Computed values

We ran DFT-r2SCAN on Mg2MnVN4 (space group Pmn21) and found that its volume per atom is 11.8 Å³/atom.
When Hf4CoPd (space group P4/mcc) is calculated with DFT-r2SCAN, the absolute value of eQV_zz/h at the cobalt nucleus is 4.77 MHz, the max. NQR freq. (Co) is 1.02 MHz, the Pd-site Vzz is -6.46 ×10²¹ V/m², the EFG asymmetry parameter η at the Pd site is 0.00, the absolute value of eQV_zz/h at the palladium nucleus is 103 MHz and the max. NQR freq. (Pd) is 30.9 MHz.
We ran DFT-r2SCAN on CoNiP (space group No. 216) and found that its relative change in magnetic moment per unit volumetric strain, (dM/M)/(dV/V) is 4.52 and its bulk modulus B is 199 GPa.
We ran DFT-r2SCAN on CaAl2Si3O10·3H2O (space group Cc) and found that its first-neighbor distance r(H–O) is 0.96 Å, its first-neighbor distance r(Si–O) is 1.60 Å, its first-neighbor distance r(Al–O) is 1.74 Å and its first-neighbor distance r(Ca–O) is 2.32 Å.